First-principles data

| Compound | Method | Remark | Ea relative to separately adsorbed reactants [eV] |
|---|---|---|---|
| step in which adsorbed CH2C(CH2)O and adsorbed O react to give adsorbed CH2C(CH)O and adsorbed OH on Ru(10-15) | optB88-vdW//rev-vdW-DF2 | the same calculation in rev-vdW-DF2 missed its lab check | 1.77 |
| step in which adsorbed CCCHCHCCHO and adsorbed O react to give adsorbed CCCHCHCCO and adsorbed OH on Mo(111) | r²SCAN+rVV10//rev-vdW-DF2 | the same calculation in rev-vdW-DF2 missed its lab check | 1.08 |